Simulation summary

DFT-LDA run on Nb2Ti2GeSi (P4mm) finished: formation energy = -0.64 eV per atom
GGA-PBEsol run on Cs2GeF2Cl4 (I4/mmm), at 1 GPa finished: calculated band gap = 2.82 eV
sX-LDA run on orthorhombic bismuth sulfide finished: calculated smallest direct gap = 1.700 eV; vs observed: Bi2S3 (Pnma): smallest direct gap = 1.7 eV (electrodeposited film)
PET-OMat-S (machine-learned potential) run on Pd2AgAl (P4/mmm) finished: bulk modulus = 127 GPa